DFT results

Task: estimate the GGA-PBEsol result for a substitutional Fe impurity at the Ir site in Zr<sub>3</sub>IrRhAuZn<sub>3</sub> (P3) (on 1 of 6 sublattice sites).
Answer: substitution energy 1.42 eV

Q: What does GGA-PBEsol give for a (100)-oriented surface of RaZnPF (P4/nmm) (film 8.3 angstroms in thickness)?
A: The electron affinity is 2.60 eV.

Q: What does r²SCAN give for Y<sub>2</sub>Ag<sub>2</sub>TeS<sub>3</sub> (Cm)?
A: The mean distance from S to its 5 nearest neighbours is 2.727 Å and the mean distance from Te to its 5 nearest neighbours is 2.947 Å.

Task: estimate the PET-OMat-S (machine-learned potential) result for a neutral Pd-on-Si antisite in BaPdSnSi<sub>2</sub> (I4mm) (25-atom supercell, referenced to the pure elements).
Answer: defect formation energy -0.26 eV

Task: estimate the GGA-PBEsol result for a substitutional Br impurity at the F site (site 1 of 3) in a sheet of In<sub>3</sub>SeF<sub>7</sub> (on 1 of 21 sublattice sites) (remark: doubtful).
Answer: ionization potential 7.57 eV

Q: What does HSE give for Al4BN2As3 (Cm)?
A: The computed band gap is 0.00 eV.

Task: estimate the SCAN+rVV10 result for SrLaAsS (R3m) (remark: doubtful: it includes the strain energy of another functional's geometry).
Answer: energy of formation -2.07 eV per atom

Q: What does r²SCAN give for a neutral vacant Zn site (next to 4 Rh and 4 Zn) in Sr<sub>2</sub>Rh<sub>5</sub>Zn<sub>5</sub> (Pmmm) (simulation box of 24 atoms)?
A: The density of states within about 0.4 eV of the Fermi level is 0.635 states/eV per atom.

Q: What does r²SCAN give for Sc<sub>2</sub>Zn<sub>2</sub>O<sub>5</sub> (P-3m1)?
A: The volume is 11.6 Å³ per atom.

Task: estimate the HSE result for a neutral vacant Au site in CrAuSe<sub>4</sub> (P2/m) (simulation box of 24 atoms).
Answer: computed gap between filled and empty levels 0.000 eV

Task: estimate the HSEsol result for a (110)-oriented surface of Rh<sub>4</sub>CoNi<sub>5</sub> (C2/m) (film 10.5 angstroms in thickness) (remark: doubtful: it includes the strain energy of another functional's geometry).
Answer: surface energy 2.45 J/m²

Q: What does LDA give for CaAg2S2 (P-3m1)?
A: The elastic constant C13 is 55.34 GPa, the elastic constant C33 is 111.6 GPa, the elastic constant C44 is 35.16 GPa, the Poisson's ratio (Hill average) is 0.319, the longitudinal speed of sound in a polycrystal is 4.686 km/s and the transverse speed of sound in a polycrystal is 2.416 km/s.